Calculated properties

With r2SCAN+D3(BJ)-ATM, we obtain for TiAgAl2 in P4/mmm (remark: without LO-TO splitting) a highest zone-center phonon of 304 cm-1.
Calculations on Hg2ZnSTe2 in Imm2 with SevenNet-0 (machine-learned potential) (remark: without LO-TO splitting) yield a highest zone-center phonon of 215 cm-1.
With DFT (PBEsol), we obtain for Ge3C in P3m1 (remark: without LO-TO splitting) a highest zone-center phonon of 614 cm-1.
With DFT (PBEsol), we obtain for CoPtNi in I4mm (remark: without LO-TO splitting) a highest zone-center phonon of 269 cm-1.